At the DFT (r2SCAN) level, Ru self-diffusion in bulk hcp Ru (remark: this method missed its lab check) shows a migration barrier of the Ru vacancy of 2.38 eV and a migration barrier of the Ru self-interstitial of 0.00 eV.